According to r2SCAN, BaMgO2 in #129 has an a-axis lattice constant of 3.935 Å, a cell parameter along the c axis of 7.797 Å, a mass per unit volume of 5.325 g/cc and an average nearest-neighbor distance of 2.189 Å.